Calculated properties

HF attack on a SiF3-OSi(OH)3 cluster representing SiO2 with Si–O bond rupture in aqueous medium, 2 extra explicit H2O, [etchant] = 1 M, associative pathway / ωB97M-V/SMD//B3LYP-D4 (remark: this method missed its lab check) / free energy of the product complex with respect to the isolated reactants at 25 °C 14.9 kJ/mol
EtOH adsorbed on diamond(111), with one H on each top C atom, molecular adsorption, coverage 1.14 nm⁻² / rev-vdW-DF2//r²SCAN+rVV10 (remark: not checked against measurements) / binding energy to the surface (negative if bound) -0.21 eV
polar orthorhombic (Pca21) HfO2 with Sc on 6.25% of the cation sites and P on 6.25% of the cation sites, mechanically free, single Hf28Sc2P2O64 SQS, monodomain, long axis as 1, polarization as 3, sign of P taken from the fluorite reference / DFT (PBEsol) (remark: not checked against measurements) / C11 283 GPa / C22 333 GPa / C33 352 GPa / C23 124 GPa / C13 98 GPa / C12 111 GPa
Al (Fm-3m), kink in the {100}-microfaceted close-packed step (A step) on the (111) surface, from the unreconstructed (9 7 13) vicinal surface, kink spacing 7.1 Å, terrace width 9.5 Å / RPBE on rescaled PBEsol geometries (remark: the same calculation in r2SCAN+rVV10 missed its lab check; not converged with the slab's thickness or the k-mesh) / energy cost of forming a single kink 61 meV / mean thermal kink spacing x0 (independent-kink estimate, 25 °C) 1.8 nm / mean thermal kink spacing x0 (independent-kink estimate, 200 °C) 0.93 nm / mean thermal kink spacing x0 (independent-kink estimate, 400 °C) 0.69 nm
GaN, layered hexagonal, buckling suppressed by constraint, cation-site dopants Zn (16.7%) and Si (16.7%), lattice-matched in plane to wurtzite (0001), biaxially strained by -2%, one SQS supercell (Ga32Zn8Si8N48) / DFT (r2SCAN) (remark: not checked against measurements) / energy referenced to the wurtzite film 624.3 meV per formula unit
AlN, Zr_Al defect, charge -1, spin 1, about C3v symmetry, nucleus: Zr with 5 N at 2.14 to 2.66 Å, part of the defect and with the most spin / r²SCAN on HSE06 geometries / site spin magnetisation (Voronoi-cell integration) 1.061 electrons
monoclinic HfO2, (Sc_Hf–W_Hf) defect complex, charge -1, spin 1, about C1 symmetry, nucleus: O with 3 Hf at 2.13 to 2.26 Å and 1 W at 2.16 Å, 2.16 Å from the atom with the most spin / PBEsol on HSE06 geometries / isotropic ¹⁷O HFCC 0.12 MHz / anisotropic ¹⁷O hyperfine coupling constant b (A∥ = a + 2b) -2.56 MHz / ¹⁷O quadrupole coupling constant -1.85 MHz / site spin magnetisation (Voronoi-cell integration) 0.060 electrons
bare p(2x2) Ge(100) slab with buckled Ge–Ge dimers, band of the antisymmetric C-H stretch of CH2 bonded to C and N (the lower in wavenumber of 2 such; one mode per cell) at the reacting site after the step Hf(NEtMe)4 → Hf(NEtMe)3* + NEtMe*, 1.3 nm² supercell / DFT (PBEsol) (remark: another conformer than in r2SCAN+rVV10; the product may have lower forms) / harmonic wavenumber 2886 cm-1
an O vacancy near the interface of SiO2 on Si0.5Ge0.5(001) strained to Si, 2.0 Å into the amorphous SiO2 from interface 1, total charge 0, reaction: Si-Si + HF → Si-F + H-Si / DFT (r2SCAN) (remark: one path at one site in one model; an end point may not be fully relaxed; the path dips below its end; the products have a lower arrangement; not checked against measurements) / relative energy of the final state (zero: separated neutral site and HF gas molecule) -0.83 eV
Y/F co-substituted polar orthorhombic Hf0.5Zr0.5O2, Y at 3.12% of the cation sublattice and F at 1.56% of the anion sublattice, 0 GPa, Zr16Hf15YO63F quasirandom supercell, single configuration / r²SCAN+rVV10 (remark: not checked against measurements) / unit-cell parameter a 5.259 angstrom / unit-cell parameter b 5.050 angstrom / lattice parameter c 5.076 angstrom
polar orthorhombic (Pca21) Hf0.5Zr0.5O2 with Ce on 12.5% of the cation sites, clamped to the polar phase's (111) plane at +2% biaxial strain, in its own lowest orientation, one quasi-random Hf14Zr14Ce4O64 cell / DFT (PBEsol) (remark: not checked against measurements) / shortest edge length of the pseudo-cubic unit cell 5.132 angstrom / second-longest pseudocubic lattice parameter 5.150 angstrom / maximum pseudocubic lattice parameter 5.319 angstrom
RuSi (Pm-3m), vacancy-mediated migration of molybdenum, substitutional on the Ru site, paired with V_Ru / optB86b-vdW on r²SCAN geometries (remark: the same calculation in r2SCAN missed its lab check; may not be converged with the cell's size; an upper bound) / activation energy of diffusion at a fixed vacancy concentration 3.47 eV
Al3Ti (I4/mmm), unsupported 1.13-nm-thick nanosheet with (101) faces, made, tI8 D0₂₂ lattice, 13-layer slab cut 0.87 Å above the next Al layer, Al termination top and bottom, at 300 K, current parallel to [1-1-1] / DFT (r2SCAN) (remark: not checked against measurements) / ballistic conductance per unit width 5.39 G₀/nm / ballistic conductance normalised to cross-sectional area 0.369 ×10¹⁵ S/m² / ratio of ballistic conductance per cross-sectional area to that of the bulk 0.715 / CRTA conductivity divided by the bulk value at identical τ 0.538
InGaZnO4 in the amorphous state, O atom (bonded to 1 In, 1 Ga and 1 Zn; 3.70 Å from the defect) at interstitial H (charge +1; as a hydroxyl; nearest metals Zn at 2.6 Å, In at 2.6 Å, Ga at 2.6 Å, In at 2.7 Å and Zn at 2.8 Å) / DFT (r2SCAN) (remark: not checked against measurements; a learned potential made the glass; includes a lasting rearrangement of the glass; without the cell's charged background, about 0.2 eV higher per unit of positive charge; with the core hole its sign may differ) / initial-state O 1s binding energy relative to the average for oxygen in the defect-free film -0.22 eV / O 1s binding energy shift in the initial-state approximation, relative to the same atom without the defect 0.00 eV
regular In-O bond near the interface of Al2O3 on cation-terminated In0.5Ga0.5As(001), 0.5 Å into the amorphous Al2O3 from interface 1, the upper cation-terminated (001) face of In0.5Ga0.5As against Al2O3, total charge 0, reaction: among the atoms of In-O + H2, a step that breaks As-In, As-In, Ga-O, In-O and H-H and forms In-O, In-O, Ga-H and O-H / r²SCAN+rVV10 (remark: one path at one site in one model; a more direct path may be much lower; not checked against measurements) / transition-state energy relative to the isolated neutral site and gas-phase H2 0.96 eV
α-quartz SiO2(0001) with a surface F density of 9.7 nm⁻², etch step (*O)SiF3 + HF(g) + NH3(g) → *OH + NH3(g) + SiF4(g) (HF breaking the last Si-O back bond, with NH3 as the proton's relay; once the site has reacted with 1 HF), 1.44 nm² supercell / r²SCAN+rVV10 (remark: one edge is a state of the slab's back) / slab HOMO energy vs. vacuum before the reaction step -9.24 eV / vacuum-aligned LUMO level of the starting slab -2.68 eV / E_HOMO − E_vac of the slab (after the step, any gaseous product desorbed) -9.00 eV / lowest unoccupied orbital energy ε_LUMO of the slab relative to E_vac (post-step, any volatile product removed) -2.52 eV